We ran r2SCAN on Li2ScZr4Se8 (C2/m) and found that its shear modulus is 41 GPa and its Young modulus is 103 GPa.